Simulation summary

We ran r²SCAN on monoclinic AlGa7Sb3As5 (Cm, #8) (remark: doubtful: the gap is so narrow that the bands may be inverted) and found that its hole effective mass (harmonic mean over directions) is 0.098 m_e.